Calculated properties

Compound, Symmetry, Case, Method, Remark, Result
a-In–Ga–Zn–O with cation ratio In:Ga:Zn = 1:2:1, -, "O atom (bonded to 1 In, 1 Ga and 1 Zn at 1.83 to 2.19 Å), melt-quench model no. 2, without defects", r²SCAN with semicore states, such values missed their lab check; a learned potential made the glass, quadrupole coupling C_Q of ¹⁷O 3.59 MHz
"HfO2(-111) (monoclinic, hydroxylated, terminal OH 2.3/nm², bridging OH 2.3/nm²)", -, "band of the torsion of CH3 bonded to Si (one mode per cell) at the reacting site after the step O-H* + SiMe2(NMe2)2 → O-SiMe2(NMe2)* + HNMe2, 1.3 nm² per periodic cell", r²SCAN+rVV10, "not checked against measurements; the product may have lower forms; less sure, as it couples to atoms that were held", "infrared intensity (per cell, field normal to the surface) 0.3 km/mol"
tetragonal (P42/nmc) HfO2 with La on 6.25% of the cation sites and Mo on 3.12% of the cation sites, -, "stress-free, one quasi-random Hf29La2MoO64 cell", HSE06 on r²SCAN+rVV10 geometries, "not checked against measurements; the tetragonal cell is distorted, and is tetragonal only on average", theoretical band gap (counting any defect levels) 3.42 eV
SiH2F + Cl⁻ channel of DEA to gaseous SiH2FCl, -, -, B2GP-PLYP-D3(BJ)//ωB97X-D3(BJ), not checked against measurements, thermochemical threshold energy at 0 K 1.31 eV
gaseous Al(EtCp), -, name: (ethylcyclopentadienyl)aluminium, CCSD(T)//ωB97X-D3(BJ), not checked against measurements, vertical ionization energy 7.79 eV; adiabatic ionization energy 7.46 eV
bare Mo(110) surface, -, "surface Mo atom (bonded to 10 Mo, and to Si and Cl of the adsorbate; 0.1 Å above the adsorbate-free surface's top heavy atom) beside reacted SiH2Cl2 (split into SiH2 (on Mo) and 2 × Cl (on Mo)), coverage 0.89 × 10¹⁴ cm⁻²", r²SCAN ΔSCF on r²SCAN+rVV10 geometries, "its lab check passed, but had no case like this; other products may be lower", "core-level Mo 3d5/2 binding energy (from the Fermi level, calibrated to one measured line) 227.69 eV; core-level Mo 3d5/2 binding-energy shift (relative to the substrate's own line) -0.21 eV; initial-state part of the Mo 3d5/2 shift (relative to the substrate's own line) -0.09 eV; final-state (screening) part of the Mo 3d5/2 shift (relative to the substrate's own line) -0.12 eV"
isolated neutral B–Se atom pair, -, lowest-energy spin-unrestricted solution found, scalar-relativistic r²SCAN, -, expectation value of S² (0.1 Å apart) 0.75; expectation value of S² (0.125 Å apart) 0.75; expectation value of S² (0.15 Å apart) 0.75; expectation value of S² (0.2 Å apart) 0.76; expectation value of S² (0.25 Å apart) 0.76; expectation value of S² (0.3 Å apart) 0.76
a free-standing (111) film of 5 cation layers cut from polar orthorhombic (Pca21) ZrO2, -, "polar axis c, at -3% biaxial strain, bare, faces named by its polarization as cut", r²SCAN+rVV10, "not checked against measurements; the film left that phase as it relaxed, and what it became depends on the search", effective coordination number in cation layer 1 (counted from the polarization's positive face) 6.5; effective coordination number in cation layer 2 (counted from the polarization's positive face) 7.2; effective coordination number in cation layer 3 (counted from the polarization's positive face) 7.0; effective coordination number in cation layer 4 (counted from the polarization's positive face) 7.2; effective coordination number in cation layer 5 (counted from the polarization's positive face) 6.5
a-In–Ga–Zn–O with cation ratio In:Ga:Zn = 2:3:1, -, "Zn atom (bonded to 4 O at 1.91 to 2.07 Å), melt-quench model no. 1, without defects", r²SCAN with semicore states, such values missed their lab check; a learned potential made the glass, quadrupole coupling C_Q of ⁶⁷Zn -27.8 MHz
"wurtzite AlN with B on 16.7% of the cation sites, with the dopants filling whole columns along c", -, "stress-free, Al40B8N48 cell, lowest unconstrained path found for polarization reversal in 48 formula units", r²SCAN+rVV10, -, volume per cation site (at the transition state) 19.38 Å³; c/a ratio (at the transition state) 1.605; theoretical band gap (at the transition state) 4.66 eV
an isolated pair of neutral Ne and Pd atoms, -, "lowest electronic state found, head-on collision, by centre-of-mass energy", scalar-relativistic Hartree-Fock, not checked against measurements, distance of closest approach (at 1000 eV) 0.4848 Å; distance of closest approach (at 3000 eV) 0.318 Å
the gas-phase dissociative ionization e⁻ + SiF2(NiPr2) → SiF2 + NiPr2⁺ (rearranged) + 2 e⁻, -, -, r²SCAN-D4//ωB97X-D3(BJ), not checked against measurements, thermochemical threshold energy at 0 K 7.37 eV
perovskite (CaTiO3)_8 containing 3 substitutional Hf at Ti positions, -, "single quasirandom supercell with P1 symmetry at zero stress, pseudocubic axes a, b, c from shortest to longest", DFT (LDA), "the same calculation in r2SCAN+rVV10 missed its lab check; the cell is polar, so this may be a frozen ferroelectric's response", soft-mode frequency along a 85 cm-1; soft-mode frequency along b 85 cm-1; soft-mode frequency along c 185 cm-1; soft-mode share of the ionic permittivity along a 0.11; soft-mode share of the ionic permittivity along b 0.29; soft-mode share of the ionic permittivity along c 0.10
contact between two (111) faces of Al3Sc in the L12 structure with 11.5 nitrogen atoms per square nanometer in between, -, "lower layer first, close-packed directions parallel, aligned electrodes", r²SCAN + Landauer transport, this method missed its lab check on sharp joins of pure metals; an idealized interface, specific resistance 3.10 fΩ m²; mean electron reflection probability 62.6 %; Landauer conductance per area 0.2020 ×10¹⁵ S/m²
SiCl4 adsorption complex on clean Ru(0001), -, "non-dissociative adsorption, θ = 0.99 nm⁻²", RPA@PBEsol//r²SCAN+rVV10, "not checked against measurements; at best metastable, as a reacted form is lower in r2SCAN+rVV10", adsorption energy (negative if bound) -0.37 eV
gaseous SiF2(NHMe), -, name: difluoro(methylamido)silicon, B2GP-PLYP-D3(BJ)//ωB97X-D3(BJ), not checked against measurements, vertical ionization energy 8.51 eV; adiabatic ionization energy 7.24 eV; vertical electron affinity 0.78 eV; adiabatic electron affinity 1.61 eV; anion vertical detachment energy 2.47 eV
As dangling bond (backed by three Ga) with added H near the interface of HfO2 on GaAs(110), -, "GaAs side, 0.9 Å from interface 1, i.e. the upper (110) face of GaAs meeting HfO2", DFT-r2SCAN, one site in one model; a lower structure may be missing; not checked against measurements, binding energy (positive if bound) relative to interstitial H 6.4 Å into the GaAs (Fermi level at the VBM of GaAs) 0.91 eV; binding energy (positive if bound) relative to interstitial H 6.4 Å into the GaAs (Fermi level at mid-gap of GaAs) 0.91 eV; binding energy (positive if bound) relative to interstitial H 6.4 Å into the GaAs (Fermi level at the CBM of GaAs) 0.28 eV
Pt_ad on free-standing ML 2H-WSe2, -, -, rev-vdW-DF2, not checked against measurements, binding energy of the free neutral atom to the sheet (positive if bound) 2.69 eV
Si vacancy near the pseudomorphic Si0.5Ge0.5/Si(001) interface, -, "2.1 Å from interface 1 on the Si0.5Ge0.5 side, at a site with 2 Ge and 2 Si nearest neighbours", DFT-HSE06, one site in one model; this method missed its lab check, transition level above valence band of Si0.5Ge0.5 (-1/-2) 0.42 eV; transition level below conduction band of Si0.5Ge0.5 (-1/-2) 0.32 eV; transition level above valence band of Si (-1/-2) 0.93 eV; transition level below conduction band of Si (-1/-2) 0.20 eV
the reactant complex of the gas-phase abstraction Cu(acac)2 + CH3 → Cu(CH3C(O)CHC(CH2)O)(acac) + CH4, -, triplet; acac: acetylacetonate, PW6B95-D3(BJ)//ωB97X-D3(BJ), not checked against measurements, enthalpy at 298 K relative to the separated reactants -16.4 kJ/mol
the gas-phase reaction Ta(NtBu)I3 → Ta(NtBu)I2 + I, -, -, a collision-limit estimate on CCSD(T)//PBE0-D3(BJ), not checked against measurements, log10 of an upper bound on the high-pressure rate constant in s⁻¹ (200 °C) -19.1; log10 of an upper bound on the high-pressure rate constant in s⁻¹ (300 °C) -12.6; log10 of an upper bound on the high-pressure rate constant in s⁻¹ (400 °C) -8.0
C, Fd-3m, "interstitial C next to interstitial C, charge 0, atom: C with 4 C at 1.56 to 1.62 Å, 2.4 Å from the defect", r²SCAN ΔSCF, such values missed their lab check, core-level C 1s binding-energy shift (relative to the perfect crystal) 0.20 eV; initial-state part of the C 1s shift (relative to the perfect crystal) 0.40 eV; final-state (screening) part of the C 1s shift (relative to the perfect crystal) -0.20 eV
H/Si(001)-(2×1) (fully covered apart from the reacting sites), -, "band of the rock of CH3 bonded to Ge (2 modes per cell) at the reacting site after the step SiH3CH3(g) → SiH3* + CH3* (at neighbouring atoms of two dimers in one row (bare Ge and bare Ge)), 2.4 nm² per periodic cell", rev-vdW-DF2, not checked against measurements; the product may have lower forms, "infrared intensity (per cell, field normal to the surface) 0.5 km/mol"
aqueous ligand exchange reaction [Sn(HO2)2(OH)4]²⁻ + H2O2 → [Sn(HO2)3(OH)3]²⁻ + H2O, -, "ligand, in any protonation state: peroxide", ωB97M-V/SMD//B3LYP-D4 with no outer waters, "not checked against measurements, and ωB97M-V/SMD's mean absolute error on binding constants is 8.1 log units", log10 of the equilibrium constant at 25 °C 0.3; standard Gibbs energy of reaction at 25 °C -1.6 kJ/mol
H at an interstitial site in a-In2O3, -, "electron chemical potential at the CBM, ½H2 as the reservoir", DFT-HSE06, a learned potential made the glass; not checked against measurements, "standard deviation over sites of the formation energy (charge +1) 0.24 eV; standard deviation over sites of the formation energy (charge -1, counting only the hydride at -1) 0.30 eV"
a-SiO2/a-InGaZnO4 stack, -, Zn atom (bonded to 4 O at 1.92 to 2.07 Å; 2.4 Å from the defect's centre; 6.1 Å into the amorphous InGaZnO4 from the interface) at an O vacancy with added H (charge +3; 6.3 Å into the amorphous InGaZnO4 from the interface) in a stack, HSE06 ΔSCF, atoms' shifts narrowly missed their lab check; one small model of the interface; includes a wider rearrangement of the stack; atoms move off their sites; the passivant doesn't stay bonded at the defect, core-level Zn 2p binding-energy shift (relative to the same atom without the defect) 1.12 eV
wurtzite AlN, -, "Sr replacing Al, most stable geometry for each charge state", DFT-r2SCAN, not checked against measurements, "lowest principal value of the elastic dipole (positive if it expands the crystal) (charge -1, Fermi level at the valence band top) 13.8 eV; middle principal value of the elastic dipole (positive if it expands the crystal) (charge -1, Fermi level at the valence band top) 27.2 eV; highest principal value of the elastic dipole (positive if it expands the crystal) (charge -1, Fermi level at the valence band top) 27.2 eV"
reactant-complex minimum on the gas-phase potential energy surface for HF + Si(OCH3)(OSiH3)3 → Si(OH)(OSiH3)3 + CH3F, -, singlet; second reactant: a molecular model of a methoxy group; surface modeled: silica, ωB97X-D3(BJ), -, entropy at 298 K and 1 bar relative to the separated reactants -127.9 J/(mol K); total Hirshfeld charge on the first reactant's atoms -0.10 e
dmap adsorbed on Al-terminated θ-CuAl2(001) precovered with 2.7 dmap per nm², -, "1.83 nm² cell, dmap: 1-dimethylamino-2-propoxide", r²SCAN+rVV10//rev-vdW-DF2, "the same calculation in rev-vdW-DF2 missed its lab check on clean surfaces; the surface itself rearranges; the layer rearranges into a higher form than its reference, and a lower one may exist; the search may have missed a lower arrangement of the layer", "formation energy (against CH4(g), H2O(g), NH3(g) and H2(g)) 4.50 eV"
adsorbed Ru monomer on Cu(100) with a quarter monolayer of Ru alloyed into the top layer, -, -, transition-state theory on RPBE with PBEsol's prefactor, "not checked against measurements; the slab's magnetism may be an artefact; the added element's arrangement is assumed; the prefactor is assumed, and may be tenfold off", rate per path of exchange with a surface atom (25 °C) 2.5e+06 s⁻¹; rate per path of exchange with a surface atom (100 °C) 4.6e+07 s⁻¹; rate per path of exchange with a surface atom (250 °C) 1.3e+09 s⁻¹; rate per path of exchange with a surface atom (400 °C) 7.9e+09 s⁻¹
InGaZnO4 with an amorphous structure, -, "In atom (bonded to 5 O; 2.79 Å from the defect) at interstitial H (charge +1; as a hydroxyl; nearest metals Ga at 2.3 Å, In at 2.7 Å, In at 2.8 Å, Ga at 2.8 Å and In at 3.0 Å)", LAK on r²SCAN geometries, "such values missed their lab check, which had only other elements; a learned potential made the glass", quadrupole coupling C_Q of ¹¹⁵In -134 MHz
α-Al2O3, No. 167, "Cu interstitial migration, path: the lowest for long-range travel, charge +2", DFT-PBEsol, the supercell may bias an open shell's anisotropy; not checked against measurements, slope of the migration barrier with tensile biaxial strain in the (001) plane -38 meV/%; slope of the migration barrier with tensile strain under uniaxial stress along [100] (minimum over orientations) -45 meV/%; slope of the migration barrier with tensile strain under uniaxial stress along [100] (maximum over orientations) 3 meV/%